Task: estimate the RPBE//r²SCAN+rVV10 result for the etch step *Al + *OH + HCl(g) → *Al-Cl + H2O(g) (HCl turning OH into H2O) on hydroxylated α-Al₂O₃(11̄02) with 4.1 terminal and 4.1 bridging OH per nm² (simulation box with 1.22 nm² in-plane area) (remark: not checked against measurements).
Answer: energy of the separated products relative to the separated reactants 0.07 eV, overall reaction energy at the best site identified (reactants and products both separated) -0.28 eV and reaction energy before product desorption (relative to isolated reactants) -0.85 eV

Task: estimate the r2SCAN result for a defect pair of a Ca dopant on an Y site and an Al dopant on an Y site in bixbyite Y₂O₃ (charge -1, C1 symmetry, further mode above the host's phonon bands: the 2nd highest of 2, largest on an O with 3 Y as neighbours).
Answer: wave number within the harmonic approximation 636 cm⁻¹

Task: estimate the r²SCAN on r²SCAN+rVV10 geometries result for a Mo atom (bonded to 2 O and 2 Cl, and to 2 O of the surface) of intact adsorbed MoO2Cl2 on hydroxylated hexagonal La2O3(0001), with 10.0 OH per nm² (coverage 0.83 per nm²) (remark: one of several forms of this termination; the surface is metastable, as it has a lower form; partly dissociated, with a bond stretched by over 18%; a bond of the surface opens; a little less sure, as it converged slowly).
Answer: Bader charge on Mo in the core-hole state, including the charge of the hole 2.27 e and Bader electrons gained by the adsorbate upon core-hole creation (overestimates the charge transfer) 0.47

Task: estimate the HSE06 at r²SCAN's lattice result for Se on As's site next to Si on As's site in zinc-blende GaAs [F-43m] (charge 0, Cs symmetry).
Answer: ⟨d(Si–Ga)⟩ (defect Si, 4 neighbors, 64-site cell, 1 k-point) 2.372 angstrom

Task: estimate the r2SCAN result for a Si dangling bond (backed by two O and one Si) with added Cl near the interface of SiO2 on Si(111) (1.4 Å into the a-SiO₂ from interface 1) (remark: one site in one model; the site was built around H, so may be tight; a lower structure may be missing; not checked against measurements).
Answer: energy of the passivation reaction with respect to free Cl₂ molecules, for a Fermi level at the center of the Si bandgap (negative values exothermic) -3.42 eV and reaction energy ΔE of defect + HCl → passivated defect + 1/2 H₂ (Fermi level at Si midgap, negative when exothermic) -2.45 eV

Q: What does DD-r²SCAN give for interstitial O in rutile SnO2 [P42/mnm] (net spin 1 μB at charge +1 and 0 μB at charge 0) (remark: the carrier changes its orbital on the way; such barriers missed their lab check, and real ones can be far lower)?
A: The ΔEb for electron capture, q = +1 (classical, from potential energy curves along the configuration coordinate) is 0.09 eV, the Marcus barrier height for electron trapping at the defect with charge +1 is 0.12 eV and the ΔEb for h⁺ capture (Marcus), initial charge state 0 is 0.00 eV.

Task: estimate the DD-PBE0 on HSE06 geometries result for B on the N site in hexagonal BN (at the measured lattice, charge +1, spin 1/2, about C1 symmetry, nucleus: B with 3 N at 1.44 to 1.47 Å, 4.14 Å from the atom with the most spin) (remark: the state is in doubt).
Answer: a_iso(¹¹B) 8.19 MHz, ¹¹B anisotropic hyperfine constant b (A∥ = a + 2b) 1.49 MHz, CQ(¹¹B) 3.64 MHz and Voronoi atomic spin population ρ 0.010 electrons

Q: What does HSE06 + one-dimensional multiphonon theory give for an Ir dopant on a Zn site in wurtzite ZnO [No. 186] (spin-polarized, total moment 0 μB at charge state +3 and 1 μB at charge state +2) (remark: from an extrapolated curve; other routes probably dominate; such values missed their lab check badly, and real capture can be far faster)?
A: The σn (direct multiphonon, 300 K, q = +3) is 2.1e-16 cm², the σn (direct multiphonon, 150 K, q = +3) is 1.6e-16 cm², the σn (direct multiphonon, 450 K, q = +3) is 2.5e-16 cm², the direct multiphonon electron capture coefficient at 300 K for the defect in charge state +3 is 5e-09 cm³/s and the apparent activation energy for thermally activated electron capture, from σn(T) near 300 K, capture at charge +3 is 0.01 eV.

Task: estimate the PBE0-D3(BJ)//ωB97X-D3(BJ) result for the vapor-phase conversion of SiH₃F and BH₃ into SiH₄ and BH₂F by exchange of ligands (remark: not checked against measurements).
Answer: ΔH of reaction at 298 K -31.6 kJ mol⁻¹

Q: What does ωB97M-V//ωB97X-D3(BJ) give for the gas-phase reaction Mo(N(CH3)2)4 + cyclo[NHSiH2NHSiH2] → Mo(NHSiH2NHSiH2N(CH3)2)(N(CH3)2)3 (second reactant: a molecular model of a silazane ring of two Si; surface modeled: silicon nitride) (remark: not checked against measurements; a structure keeps a stray imaginary mode; part of the path wasn't followed, so the barrier may be higher; one step's saddle wasn't found in DFT)?
A: The enthalpy of the singlet transition state for step 1 of 2 relative to the separated reactants at 298 K is -5.1 kJ mol⁻¹.

Q: What does HISS give for interstitial O near the orthorhombic HfO₂(100)/amorphous SiO₂ interface (1.2 Å into the amorphous SiO2 from interface 1, bonded to 2 O at charge +2, bonded to 1 Hf + 1 Si at charge -2, Fermi level at the VBM of orthorhombic HfO2, against O2 molecules) (remark: one site in one model; not checked against measurements)?
A: The formation energy of the defect with charge q = 0 is 0.92 eV and the formation energy of the defect with charge q = -1 is 4.19 eV.

Q: What does LAK on r²SCAN geometries give for a Zn atom (bonded to 3 O; to 4 O without the defect; 1.82 Å from the defect) at an O vacancy (charge 0; the missing O was bonded to 3 In and 1 Zn; nearest metals In at 1.6 Å, Zn at 1.8 Å, In at 2.0 Å, In at 2.9 Å and In at 3.7 Å) in amorphous indium-zinc oxide (2:1 In:Zn) (remark: such values missed their lab check; a learned potential made the glass; includes a lasting rearrangement of the glass)?
A: The ⁶⁷Zn quadrupole coupling C_Q (eQV_zz/h) is 29.9 MHz.

Task: estimate the harmonic transition-state theory on optB88-vdW//rev-vdW-DF2 result for dissociation of adsorbed Si₂H₆ into 2 adsorbed SiH₃ on Mo(321) at a Si precoverage of 5.4 nm⁻² (slab area 1.11 × 10⁻¹⁴ cm² per cell) (remark: the same calculation in rev-vdW-DF2 missed its lab check on clean surfaces' barriers; the barrier may be far too high, as the top wasn't joined to the reactant; no saddle, as the path falls straight to the products; further bonds break past the saddle).
Answer: log10 of the reactive sticking coefficient at 300 °C 0.0

Task: estimate the r2SCAN result for PtAl₂ [No. 225] (fluorite-type, (001)[110] shear at a fixed pressure of 4 GPa, other stresses relaxed, stresses and strains counted from the 4 GPa hydrostatic state).
Answer: lowest vibrational frequency of a small supercell strained 7% in shear (rigid translations removed, imaginary shown as negative) 1.24 THz

Task: estimate the r2SCAN result for Ag migration by the interstitial mechanism in HfC [Fm-3m] (remark: not checked against measurements).
Answer: Em (3D) 2.41 eV, solution energy at the highest saddle point, relative to bulk Ag 10.94 eV, E_int − E_min, with E_int for the true interstitial and E_min for the lowest-energy form, on a host site 1.34 eV and migration barrier for purely interstitial diffusion, without occupying a host lattice site 1.07 eV

Q: What does PBEsol on HSE06 geometries give for a defect pair of a Mg dopant on a Ga site and an In dopant on a Ga site in beta-Ga₂O₃ [No. 12] (charge 0, spin 1/2, on the Ga site with 6 O at a mean 2.00 Å and the Ga site with 6 O at a mean 2.00 Å, about C1 symmetry, nucleus: Ga with 4 O at 1.81 to 1.91 Å, 1.91 Å from the atom with the most spin)?
A: The nuclear quadrupole coupling constant (NQCC) of gallium-69 is 24.8 MHz and the Voronoi atomic spin population ρ is -0.003 electrons.

Q: What does PBEsol + harmonic transition-state theory on rescaled r²SCAN geometries and vibrations give for migration of the N interstitial in HfB₂ [No. 191] ([001] direction, where diffusivity is lowest) (remark: not checked against measurements; a lower path may have been missed)?
A: The log₁₀[D(100 °C)/(m² s⁻¹)] is -24.3, the log₁₀[D(400 °C)/(m² s⁻¹)] is -16.3, the log₁₀[D(800 °C)/(m² s⁻¹)] is -12.8, the Arrhenius activation energy Ea of diffusion at 400 °C is 1.31 eV and the common logarithm of the diffusion frequency factor D₀ in m²/s at 400 °C is -6.5.

Q: What does HISS give for a defect pair of a vacant O site and an Y dopant on a Zr site in HfZrO₄ [No. 7] (at an O site coordinated by 1 Hf and 2 Zr (mean distance 2.11 Å), magnetic moment 1 μB in charge state -2 and 0 μB in charge state -3) (remark: one charge is never the lowest (negative U); the pair isn't bound at some charges; the host also self-traps holes; such values missed their lab check)?
A: The full width at half maximum of the emission band at 0 K for hole capture at charge -3 is 0.45 eV.

Task: estimate the HSE06 ΔSCF on r²SCAN+rVV10 geometries result for an F atom (in C5HF6O2; bonded to C; F-C 1.34 Å; one of 3 alike) of reacted hexafluoroacetylacetone (enol) (split into C5HF6O2 (on Ga and N) and H (on N)) on bare GaN(10-10) (coverage 1.01 per nm²) (remark: its lab check passed, but had no case like this; other products may be lower).
Answer: F 1s core ionization energy (relative to the vacuum level of the surface with no adsorbate, calibrated using one experimental peak) 692.42 eV

Q: What does r²SCAN on HSE06 geometries give for a defect pair of an Y dopant on a Hf site and a Ta dopant on a Hf site in HfO₂ [No. 29] (charge -1, spin 1/2, about C1 symmetry, nucleus: Y with 7 O at 2.19 to 2.35 Å, part of the defect, 3.7 Å from the atom with the most spin) (remark: the electron may be partly the host's own)?
A: The Voronoi atomic spin population ρ is 0.001 electrons.

Q: What does harmonic transition-state theory on optB88-vdW//rev-vdW-DF2 give for the bond scission step Ni(CH₂CHCH₂)₂* → Ni(CH₂CHCH₂)(CH₂CHCH)* + H* on the Ni/Si-terminated (111) facet of NiSi at an initial coverage of 5.2 Cl* per nm² (slab area 1.16 × 10⁻¹⁴ cm² per cell) (remark: the same calculation in rev-vdW-DF2 missed its lab check on clean surfaces' barriers; the layer rearranges into a higher form than its reference, and a lower one may exist; the barrier may be too high, as the path starts above the reactants' lowest state; the search may have missed a lower arrangement of the layer; may be too fast, as any rise to the separated fragments isn't counted)?
A: The log10(kf/s⁻¹) at 200 °C is 0.3, the log10(kf/s⁻¹) at 300 °C is 2.4 and the log10(kf/s⁻¹) at 400 °C is 3.9.

Task: estimate the LDA result for In₂SSe₂ quintuple layer of α-In₂Se₃ type (Se-In-Se-In-S from the top) (AbBaC-stacked polar form on its own relaxed lattice, the reference polar form having its fourfold metal below) (remark: not checked against measurements).
Answer: energy relative to the polar phase 6.32 meV per 5-atom cell

Q: What does r2SCAN give for an O atom (bonded to 2 In, 1 Ga and 1 Zn; 2.84 Å from the defect) at interstitial H (charge -1; as H on metal; nearest metals Zn at 1.6 Å, In at 2.0 Å, In at 2.7 Å, Ga at 3.1 Å and In at 3.4 Å) in amorphous In-Ga-Zn oxide (In:Ga:Zn = 3:1:1) (remark: not checked against measurements; a learned potential made the glass; usually not the lowest form at this charge; without the cell's charged background, about 0.2 eV higher per unit of positive charge; with the core hole its sign may differ)?
A: The O 1s BE shift (initial state only) vs. mean O BE of the defect-free film is 0.04 eV and the O 1s BE shift (initial state only, same atom, defective minus pristine) is 0.10 eV.

Q: What does transition-state theory on rev-vdW-DF2//r²SCAN+rVV10 give for the etch step Cl2(g) → Cl (on the site's neighbour Ge) + Cl (on the site's own Si), with the surface's Si-Ge parted (the first reaction of Cl2 near the Si-Si back bond of (*Ge)(*GeH)(*Si)SiH) on Si₀.₅Ge₀.₅(100)-2×1 with one H saturating the dangling bond of each dimer atom (at a site with one Si that starts bonded to H at 1.49, Si at 2.36, Ge at 2.40 and Ge at 2.45 Å, 1.22 nm² cell) (remark: r2SCAN+rVV10 missed its lab check on barriers; another bond may react more easily; one random arrangement of the alloy)?
A: The log10(r/s⁻¹) for barrier crossing per vacant site from the gas at 1 Torr and 25 °C is 4.3, the log10(r/s⁻¹) for barrier crossing per vacant site from the gas at 1 Torr and 250 °C is 3.7, the log10(r/s⁻¹) for barrier crossing per vacant site from the gas at 1 Torr and 600 °C is 3.6, the log₁₀ of the surface reaction rate constant k (s⁻¹) from the adsorbed state at 25 °C is 9.4, the log₁₀ of the surface reaction rate constant k (s⁻¹) from the adsorbed state at 250 °C is 10.7 and the log₁₀ of the surface reaction rate constant k (s⁻¹) from the adsorbed state at 600 °C is 11.4.

Task: estimate the LDA on r²SCAN+rVV10 geometries result for an isolated slab with 6 metal-atom layers built from bulk antipolar Pbca ZrO₂ in the (001) orientation (indexed on a 10.1 × 5.3 × 5.1 Å cell, bare, doped with 1 La for Zr and 1 interstitial H per 53 Å² cell, dopants in the middle layers) (remark: not checked against measurements; includes a rearrangement of a face).
Answer: ΔE_sol (host + hexagonal La₂O₃ + H₂O → doped host + monoclinic ZrO₂) -0.008 eV per La and absolute value of the change in the vacuum potential jump on dopant incorporation 0.44 eV

Task: estimate the r²SCAN+rVV10 result for initially bare anatase TiO2(001), after replacing 3.1 O per nm² by 2 Cl each (1.28 nm² cell) (remark: a rebuilt layer, which a real surface needn't reach; from a provisional projection; the starting surface has a lower form).
Answer: arithmetic mean of the Cl-Ti ICOHP over added Cl atoms bonded to 1 Ti -4.58 eV and avg. Cl-Ti bond order from ICOBI, added Cl on 1 Ti 0.95

Q: What does ωB97M-V//ωB97X-D3(BJ) give for gaseous Cr(CO)5(NH3) (name: amminepentacarbonylchromium)?
A: The contribution of chromium 3d atomic orbitals to the molecular orbital that loses an electron on vertical ionization is 70 %, the contribution of oxygen 2p atomic orbitals to the molecular orbital that loses an electron on vertical ionization is 16 %, the contribution of carbon 2p atomic orbitals to the molecular orbital that loses an electron on vertical ionization is 11 % and the root-mean-square (RMS) radius of the orbital from which the electron is removed in vertical ionization is 1.6 angstrom.

Task: estimate the harmonic transition-state theory on rev-vdW-DF2 result for the dissociation of adsorbed SiH₂I₂ into adsorbed SiHI₂ and H on the I-covered, Si-terminated TaSi₂(101̄2) surface (6.5 I nm⁻²) (slab area 1.53 × 10⁻¹⁴ cm² per cell) (remark: this method missed its lab check on clean surfaces' barriers; the surface itself rearranges; an adsorbed state may be short-lived; it may split as it lands; the barrier may be far too high, as the path may not begin at the reactant's lowest pose; the search may have missed a lower arrangement of the layer; a lower path, on which other bonds change too, may exist).
Answer: log10(kf/s⁻¹) at 200 °C -10.9, log10(kf/s⁻¹) at 300 °C -6.8 and log10(kf/s⁻¹) at 400 °C -3.9

Q: What does harmonic transition-state theory on RPBE//rev-vdW-DF2 give for loss of one F atom from adsorbed SiFCH₃ to the surface, forming SiCH₃* and F*, on Si-terminated Mo₅Si₃(110)?
A: The log10(kf/s⁻¹) at 200 °C is 3.9, the log10(kf/s⁻¹) at 300 °C is 5.4, the log10(kf/s⁻¹) at 400 °C is 6.5 and the log10 of the reverse rate coefficient in s⁻¹ per surface site at 300 °C, for unit coverages of the reacting species is 7.7.

Task: estimate the PBEsol at r²SCAN's lattice result for a defect pair of a substitutional Se impurity and a substitutional S impurity in diamond cubic Si (charge state +2, C_3v symmetry).
Answer: ⟨d(S–Si)⟩ (defect S, 3 neighbors, 64-site cell, 1 k-point) 2.286 angstrom

Task: estimate the LDA result for La-doped polar orthorhombic Hf₀.₅Zr₀.₅O₂ (Pca2₁) with La on 12.5% of cation sites and charge-compensating vacancies on 3.12% of O sites (coherent with the (001) plane of the polar phase at +2% biaxial strain, in its own most stable orientation, one SQS supercell (Hf₁₄Zr₁₄La₄O₆₂)) (remark: not checked against measurements; the polar phase is strongly distorted; the best-oriented polar phase is strongly distorted).
Answer: energy referenced to the polar Pca21 film -11.7 meV per formula unit

Q: What does r2SCAN give for an extra Hf atom in amorphous W36Si14N50 (relaxed from the largest voids, mean over sites) (remark: this method missed its lab check; a learned potential made the glass; single hops understate the barrier to diffusion)?
A: The smallest single-jump activation barrier is 2.67 eV.